In4S3 (Cmc2_1), temperature: 600, bands: hse06, carriers: holes, doping: 19; strained cells' levels (r2SCAN, without spin-orbit coupling); valence-band deformation potential: 3.1 eV
MgCdSb2 (P212121), temperature: 900, bands: hse06, carriers: holes, doping: 19; strained cells' levels (r2SCAN, without spin-orbit coupling); valence-band deformation potential: 1.4 eV
Cu3Au3Nb2Se8 (R3m), temperature: 600, bands: hse06, carriers: holes, doping: 19; strained cells' levels (r2SCAN, without spin-orbit coupling); valence-band deformation potential: 1.0 eV
Al2GeS (I-42d); strained cells' levels (r2SCAN, without spin-orbit coupling); valence-band deformation potential: 0.8 eV
cubic antiperovskite Sr3BiN, temperature: 900, bands: hse06, carriers: holes, doping: 19; strained cells' levels (r2SCAN, without spin-orbit coupling); valence-band deformation potential: 2.6 eV
Ag3Cu3P2S8 (P1); strained cells' levels (r2SCAN, without spin-orbit coupling); valence-band deformation potential: 2.1 eV
MgZn3Sb4 (P21), temperature: 600, bands: hse06, carriers: holes, doping: 19; strained cells' levels (r2SCAN, without spin-orbit coupling); valence-band deformation potential: 1.6 eV
cinnabar HgTe (P3_121), temperature: 300, bands: hse06, carriers: holes, doping: 19; strained cells' levels (r2SCAN, without spin-orbit coupling); valence-band deformation potential: 2.0 eV